Calculated properties

Compound; Method; Remark; log10 of the bimolecular rate constant in cm³/(molecule·s) at 100 °C (high-pressure limit); log10 of the bimolecular rate constant in cm³/(molecule·s) at 200 °C (high-pressure limit); log10 of the bimolecular rate constant in cm³/(molecule·s) at 300 °C (high-pressure limit); log10 of the bimolecular rate constant in cm³/(molecule·s) at 400 °C (high-pressure limit)
the gas-phase protolysis Si(OCH3)4 + HBr → SiBr(OCH3)3 + CH3OH; transition-state theory with Eckart tunneling on r2SCAN-D4//ωB97X-D3(BJ); the same calculation in ωB97M-V missed its lab check on rates; -23.9; -21.7; -20.3; -19.2
gas-phase reaction of Rh(CH2CHCH2)(CO)2 with SiHCl3 giving the oxidative-addition product RhH(CH2CHCH2)(SiCl3)(CO)2; transition-state theory with Eckart tunneling on ωB97M-V//ωB97X-D3(BJ); "this method missed its lab check on rates; overstated, as the saddle lies below the reactants; may be far slower at low pressure"; -15.7; -15.7; -15.6; -15.6
gas-phase abstraction SiH(N(CH3)2)3 + NH2 → Si(N(CH3)2)3 + NH3; transition-state theory with Eckart tunneling on PW6B95-D3(BJ)//ωB97X-D3(BJ); -; -13.0; -12.9; -12.8; -12.8
protolysis of cyclopentadienyl(nitrosyl)nickel by HCl in the gas phase, giving NiCl(NO) and cyclopentadiene; transition-state theory with Eckart tunneling on ωB97M-V//ωB97X-D3(BJ); "this method missed its lab check on rates; spin-contaminated; part of the path wasn't followed, so the barrier may be higher; a lower saddle may exist"; -22.8; -20.4; -18.8; -17.7